Calculated properties

A (10-17)-oriented surface of PrNaTe2 (R-3m) was studied in r2SCAN+rVV10, where its surface energy σ equals 0.46 J/m2.
V3ZrO9 (Cc) was studied in r2SCAN+U, where its crystal density equals 2.92 g/cm3 and its energy relative to the most stable decomposition products equals 49 meV atom⁻¹.
Within r2SCAN+rVV10, the (10-14) surface of hexagonal GeSb4Te7 (P-3m1) is found to have a surface energy σ of 0.38 J/m2.
Pt2YSi (Pnma) was studied in r²SCAN, where its shear modulus G equals 56 GPa and its E equals 149 GPa.